Simulation summary

We ran LDA on orthorhombic ordered Ga₀.₂Al₀.₈N (Immm) and found that its electron effective mass is 0.52 m0.
When a 2D sheet of rhombohedral ordered GaSe₀.₅S₀.₅ (R3m) (3 monolayers) is calculated with r2SCAN+D3(BJ), the electron effective mass is 0.42 m0.
We ran LDA+SOC on trigonal Si1 Te3 Y1 (P3̄1m) and found that its electron effective mass is 0.44 m0.
When monoclinic Br5 Cs2 Li1 Na2 (C2/m) is calculated with PBEsol, the electron effective mass is 0.35 m0.
When monoclinic Ca1 O5 Se2 (C2/c) is calculated with r2SCAN (remark: doubtful), the electron effective mass is 2.32 m0.
When monoclinic As3 Be2 P1 Sn2 (C2) is calculated with HLE17 (remark: doubtful), the electron effective mass is 0.26 m0.
We ran r2SCAN+D3(BJ) on a 2D sheet of monoclinic Bi2 S1 Sb2 Te5 (Cm) (2 monolayers) and found that its electron effective mass is 0.11 m0.
We ran BEEF-vdW on triclinic Cl2 Ga1 I2 Y1 (P1̄) (remark: doubtful) and found that its electron effective mass is 1.40 m0.
We ran mTASK on trigonal Ba2 H2 S1 (P3̄m1) and found that its electron effective mass is 0.81 m0.
We ran r2SCAN on monoclinic Mg2 S4 Se1 Zn3 (Cm) and found that its electron effective mass is 0.22 m0.
We ran rev-vdW-DF2 on MoO₃-II (remark: doubtful) and found that its electron effective mass is 1.00 m0.
We ran r2SCAN+D3(BJ) on monoclinic As1 Cl1 Se1 (C2/m) and found that its electron effective mass is 0.57 m0.
We ran PBEsol on triclinic F1 H5 K3 Sc1 (P1) and found that its electron effective mass is 1.26 m0.
When a 2D sheet of monoclinic Se2 Te1 (C2/m) (2 monolayers) is calculated with HSE06+D3, the electron effective mass is 0.25 m0.
We ran TASK on a 2D sheet of hexagonal Cl2 Ni1 (P6₃mc) (1 ML) (remark: doubtful) and found that its electron effective mass is 2.11 m0.
When monoclinic O6 Ta2 V1 (C2/m) is calculated with rev-vdW-DF2+U+SOC, the electron effective mass is 1.35 m0.
We ran r2SCAN+rVV10 on trigonal Al2 Ga3 In1 N6 (P31m) and found that its electron effective mass is 0.22 m0.
When triclinic Cd1 Hg2 S6 Zn3 (P1) is calculated with r2SCAN, the electron effective mass is 0.15 m0.
We ran MGGAC on monoclinic Ga2 Se5 (C2/m) and found that its electron effective mass is 0.33 m0.
We ran r2SCAN on monoclinic C1 Se3 Tl2 (C2/c) (remark: doubtful) and found that its electron effective mass is 1.28 m0.
When monoclinic B1 Cu1 S1 Se1 (Cc) is calculated with r2SCAN+SOC, the electron effective mass is 0.42 m0.
We ran revTPSS on tetragonal K2 Mg1 Sn1 Te4 (I4̄2m) and found that its electron effective mass is 0.39 m0.
We ran r2SCAN+D3(BJ) on monoclinic As2 O1 S2 (C2/m) and found that its electron effective mass is 0.44 m0.
We ran HISS on orthorhombic Al2 Ga3 P4 Sb1 (Imm2) and found that its electron effective mass is 0.24 m0.